compound & space group & theory & lattice constant a [Å] & b-axis lattice constant [Å] & cell length c [Å] \\
\hline
CaAs2 & P21/m & r²SCAN & 4.428 & 3.754 & 8.456 \\